With HSE, we obtain for La2Cu3Ga (Fmmm, orthorhombic) a density of electronic states g(E) within roughly 0.4 eV on either side of the Fermi level of 0.684 states/eV per atom.
Calculations on Mn substituting for Sc (12-fold site) in Sc6MoAs2 (P-62m) (1 in 18) with r2SCAN+rVV10 yield a density of electronic states g(E) within roughly 0.4 eV on either side of the Fermi level of 0.628 states/eV per atom, a DOS spin polarization near EF of -0.45 %, a total magnetization of the cell of 4.318 μ_B and a largest on-site spin moment of 4.006 μ_B.